Formula & Space group & Functional & Remark & Magnetic moment [μ_B/atom] \\
\hline
K2CoMn2S4 & Ibam & r²SCAN+rVV10 & - & 0.00 \\
ILi & P63/mmc & r²SCAN+rVV10 & - & 0.00 \\
Mg4CdSe5 & I-4 & HSEsol & - & 0.00 \\
F5H4K & C2221 & r²SCAN+rVV10 & - & 0.00 \\
LiCrV3O5 & P21/m & r²SCAN+U & - & 0.00 \\
CuNi2O4 & P2/m & DFT (r2SCAN) & - & 0.00 \\
Cu3NaSe2 & P4/nmm & hybrid DFT (HSE06) & - & 0.00 \\
Co15Ni2Th2 & R-3m & DFT (r2SCAN) & - & 1.30 \\
CsMnO4V & I-4 & r²SCAN+U & - & 0.00 \\
tetragonal F4PbSn & P4/nmm & DFT (PBE) & - & 0.00 \\
Be2CuEu3Ge3 & P-6m2 & DFT (r2SCAN) & - & 2.30 \\
SScSeY & P3m1 & DFT (PBE) & - & 0.00 \\
NOP & Cc & hybrid DFT (HSE06) & - & 0.00 \\
Ca(ClO4)2·4H2O & Fddd & r²SCAN+D3 & - & 0.00 \\
PS3V & C2/m & DFT (r2SCAN) & - & 0.00 \\
Nb2V2IrAl & Cmcm & DFT (r2SCAN) & - & 0.00 \\
BiPoSe2Y & R3m & optB86b-vdW & - & 0.00 \\
VS & P-6m2 & DFT (PBE) & - & 0.00 \\
As2Au3KTl2 & R-3m & r²SCAN+rVV10 & - & 0.00 \\
Ba2MgZn3Bi4 & P-4m2 & DFT (PBE) & - & 0.00 \\
Li3NbO4 & Pmn21 & DFT (r2SCAN) & - & 0.00 \\
monoclinic BiO4Sb & - & DFT (PBE) & - & 0.00 \\
La8Se7 & Fm-3m & DFT (r2SCAN) & - & 0.00 \\
Ba4Mn3N6 & Pbcn & DFT (r2SCAN) & - & 0.00 \\
GeVZr & I4/mmm & DFT (r2SCAN) & - & 0.00 \\
SrSbI & P4/nmm & DFT (r2SCAN) & - & 0.00 \\
SrNi2Ge2 & I4/mmm & DFT (PBE) & - & 0.00 \\
BaZn2P2 & I4/mmm & DFT (PBE) & - & 0.00 \\
F6RhSr & R-3m & DFT (r2SCAN) & the magnetic order is undecided & 0.12 \\
Nb4O13Pb3 & R3m & r²SCAN+rVV10 & - & 0.00 \\
SnCl4 & P21/c & r²SCAN+rVV10 & - & 0.00 \\
FeTa4Te4 & Cccm & r²SCAN+rVV10 & - & 0.00 \\